First-principles data

r²SCAN (Freysoldt) run on La-adjacent fourfold vacancy in the HfO₂ lattice at a Δμ(O) of −3 eV (remark: Fermi level 2 eV below the conduction edge) finished: formation energy = 3.98 eV